Calculated properties

compound, case, theory, shortest O(adsorbate)-Sn(surface) bond length [Å], largest adsorption-induced change in O-H bond length [Å]
OH/r-SnO2(110) (clean), "coverage 0.78 per nm², intact", r2SCAN+rVV10, 2.07, -0.006